Q: What does r²SCAN ΔSCF on r²SCAN+rVV10 geometries give for a surface Zr atom (bonded to 6 O, and to Cl of the adsorbate; 1.6 Å below the adsorbate-free surface's top heavy atom) beside reacted SOCl2 (split into OS (on O and Zr), HCl (with H from the slab, on Zr) and Cl (on Zr)) on (-111)-oriented monoclinic ZrO2 after surface hydroxylation (4.5 × 10¹⁴ OH/cm² in bridging sites) (coverage = 0.75/nm2) (remark: its lab check passed, but had no case like this; other products may be lower; less sure for a transition metal in a compound)?
A: The binding energy offset of the zirconium 3d5/2 photoemission peak from the substrate's own peak is -0.24 eV, the initial-state contribution to the Zr 3d5/2 core-level shift relative to the substrate peak is -0.35 eV and the core-hole screening contribution to the Zr 3d5/2 BE shift relative to the substrate signal is 0.11 eV.

Q: What does HSE06 ΔSCF on r²SCAN+rVV10 geometries give for a Zr atom (in C8H25N4Zr; bonded to 4 N, and to O of the surface) of reacted Zr(NMe2)4 (turned into C8H25N4Zr (with H from the slab, on O)) on β-Si3N4(0001) (6.0 OH/nm², 6.0 NH/nm²) (coverage = 0.67/nm2) (remark: not checked against measurements; the surface is metastable, as it has a lower form; other products may be lower; less sure for a transition metal in a compound)?
A: The ΔE_B(Zr 3d5/2) vs. Zr bonded to 4 N in the free Zr(NMe2)4 molecule is 1.13 eV.

Task: estimate the PBEsol ΔSCF on r²SCAN+rVV10 geometries result for a Zr atom (in C9H17N2Zr; bonded to 2 N and 5 C, and to F of the surface) of reacted ZrCp(NMe2)3 (split into C9H17FN2Zr (with F from the slab, with no bond to the surface) and C2H6N (on Si)) on α-cristobalite SiO2(101) surface with 4.9 F atoms per nm² (coverage = 0.61/nm2) (remark: not checked against measurements; other products may be lower; less sure for a transition metal in a compound).
Answer: shift in Zr 3d5/2 binding energy from Zr bonded to 3 N and 5 C in gas-phase ZrCp(NMe2)3 0.95 eV

Q: What does r²SCAN ΔSCF on r²SCAN+rVV10 geometries give for a Zr atom (in C7H11NZr; bonded to N and 5 C, and to 3 O of the surface) of the adsorbed product of the step O-H* + O-Zr(C5H5)(NMe2)2* → (O)2Zr(C5H5)(NMe2)* + HNMe2 (earlier: ZrCp(NMe2)3 binds at O-H and loses NMe2 as HNMe2) on hydroxylated (0001) surface of hexagonal La2O3 with 10.0 OH groups per nm² (coverage = 0.83/nm2) (remark: not checked against measurements; one of several forms of this termination; the surface is metastable, as it has a lower form; the product may have lower forms; a little less sure, as it converged slowly; less sure for a transition metal in a compound)?
A: The shift in Zr 3d5/2 binding energy from Zr bonded to 3 N and 5 C in gas-phase ZrCp(NMe2)3 is -1.25 eV and the final-state (screening) part of the Zr 3d5/2 shift (relative to Zr bonded to 3 N and 5 C in gaseous ZrCp(NMe2)3) is -0.60 eV.